| formula | system | functional | remark | result |
|---|---|---|---|---|
| hydrogen-free a-SiOC containing 9 at.% carbon (Si42C10O64 cell) | reaction Si-O + CH3OH → Si-OCH3 + H-O of one molecule with one Si-O bond, after reaction at a typical 1.63 Å bond between the Si under attack (4 O neighbors) and the leaving O (2 Si neighbors, bond angle 134°) | r2SCAN+rVV10 | the glass is a bond-switching model | Bader charge of the attacked Si 3.26 e; Bader charge of the leaving O -1.50 e; Bader charge of the molecule's O -1.39 e; Bader charge of the transferred H 0.68 e |
| OSG network (SiCOH) of composition Si32C16O48H32 whose bridging units are 25% CH2 | reaction Si-C + CH3OH → Si-OCH3 + H-C of one molecule with one Si-C bond, molecule-free starting structure, one bond selected as typical: 1.85 Å long, 2 O and 2 C on the Si to be attacked, 2 H and 2 Si on the outgoing C, whose other bonds lie at 109°, 109° and 110° to it | r2SCAN+rVV10 | the glass is a bond-switching model | Bader charge of the attacked Si 3.03 e; Bader charge of the leaving C -1.49 e |